According to r2SCAN ΔSCF on r2SCAN+rVV10 geometries, a C atom (in C5H5Hf; bonded to H, 2 C and Hf; one of 5 alike) of the adsorbed product of the step O-H* + (O)2Hf(C5H5)(NMe2)* → (O)3Hf(C5H5)* + HNMe2 (earlier: HfCp(NMe2)3 binds at O-H and loses NMe2 as HNMe2, then the grafted group loses NMe2 as HNMe2 to another O-H) on hydroxylated m-HfO2(-111) slab with 2.3 singly coordinated and 2.3 bridge-bonded OH groups per nm² of surface (surface coverage 0.76 nm⁻²) (remark: not checked against measurements; the product may have lower forms) has a BE(C 1s) − BE(C 1s of C bonded to H, 2 C and Hf in gaseous HfCp(NMe2)3) of 0.19 eV, an initial-state part of the C 1s shift (relative to C bonded to H, 2 C and Hf in gaseous HfCp(NMe2)3) of 0.93 eV and a final-state (screening) part of the C 1s shift (relative to C bonded to H, 2 C and Hf in gaseous HfCp(NMe2)3) of -0.74 eV.
At the PBEsol ΔSCF on r2SCAN+rVV10 geometries level, a surface Ru atom (bonded to 9 Ru, and to F of the adsorbate; level with the adsorbate-free surface's top heavy atom; one of 4 alike) beside intact adsorbed WF6 on clean Ru(0001) surface (surface coverage 0.99 nm⁻²) (remark: its lab check passed, but had no case like this) shows a Ru 3d5/2 core-electron binding energy (CEBE) from EF on a scale anchored to one measured line of 279.81 eV and a Ru 3d5/2 core-level shift with respect to the substrate line of -0.18 eV.